First-principles data

Task: estimate the transition-state theory on r2SCAN+rVV10 (no better than guessing on published processes) result for the initial uptake of tetrakis(dimethylamido)hafnium after the inhibitor bis(dimethylamino)dimethylsilane (100 Pa; a full layer wherever it stays) on bare W(110) as against amorphous Al2O3 with 7.2 × 10¹⁴ OH/cm² (partial pressure of the precursor: 10 Pa) (remark: this method missed its lab check on sticking probabilities; first steps on ideal surfaces, not a film's selectivity; one patch of a glass that a learned potential made; the slab has a lower form; this approach missed its lab check on selectivity; uptake on W(110) may be too high).
Answer: log10 of the uptake rate on W(110) over that on Al2O3 (150 °C) -11.0

Q: What does r2SCAN-D4//ωB97X-D3(BJ) give for the gas-phase dissociative electron attachment e⁻ + Si(NH2)(OMe)2 → Si(OMe)2 + NH2⁻ (remark: not checked against measurements)?
A: The thermochemical threshold energy at 0 K is 2.04 eV.

Q: What does r²SCAN give for the Cl_O defect in amorphous InGaZnO4 (O site coordinated by one Ga (1.90 Å), one Zn (2.13 Å) and two In (2.18, 2.25 Å) in the pristine host) (remark: a learned potential made the glass; not checked against measurements; one site in one model; the ion has left its site, so it's more like an interstitial near a neutral vacancy; includes a lasting rearrangement of the glass; in a larger cell the conduction band may take its electrons)?
A: The transition level below conduction band (+1/-1) is -0.74 eV.

Q: What does LDA on r2SCAN+rVV10 geometries give for a free-standing (011) film of 8 cation layers cut from non-polar orthorhombic (Pbcn) ZrO2 (indexed on a 5.0 × 5.6 × 5.2 Å cell, with 2 H2O taken up on each face per 38 Å² cell) (remark: not checked against measurements; the Pbcn crystal isn't quite a minimum; it may have no barrier to the lower form; sensitive to the arrangement of H; only metastable)?
A: The magnitude of the difference between its faces' vacuum levels is 0.00 eV.

Task: estimate the ωB97M-V//ωB97X-D3(BJ) result for the gas-phase dissociation Zr(MeCp)(OMe)⁻ → Zr(OMe) + MeCp⁻ (remark: not checked against measurements; a ground state's spin is unsure).
Answer: dissociation energy at 0 K 3.15 eV

Task: estimate the harmonic transition-state theory on r2SCAN+rVV10//rev-vdW-DF2 result for the reaction Hacac* → acac* + H* on Al/Rh-terminated RhAl(110) (Hacac: acetylacetone (enol), acac: acetylacetonate) (remark: the same calculation in rev-vdW-DF2 missed its lab check on barriers).
Answer: log10 of the forward rate constant in s⁻¹ (200 °C) 10.6, log10 of the forward rate constant in s⁻¹ (300 °C) 11.2, log10 of the forward rate constant in s⁻¹ (400 °C) 11.5, log10 of the backward rate constant in s⁻¹ (300 °C, per site at unit coverages) 3.4 and log10 of the reaction probability per collision from the gas (300 °C) 0.0

Task: estimate the ωB97M-V//ωB97X-D3(BJ) result for the gas-phase dissociation Te(SiMe3)F → Te(SiMe3) + F (remark: not checked against measurements).
Answer: bond dissociation energy at 0 K 3.40 eV

Task: estimate the HSE06 on r2SCAN geometries result for a Ga atom (bonded to 5 O; to 4 O without the defect; 2.83 Å from the defect) at interstitial H (charge -1; as a hydroxyl; nearest metals Zn at 2.4 Å, Zn at 2.5 Å, Zn at 2.6 Å, Zn at 2.8 Å and Ga at 2.8 Å) in amorphous GaZnO_x (Ga/Zn = 2/1) (remark: such values missed their lab check; a learned potential made the glass; metals trap two of the electrons, and in HSE06 such forms are almost never as stable as charge +1; includes a lasting rearrangement of the glass).
Answer: quadrupole coupling C_Q of ⁷¹Ga -15.4 MHz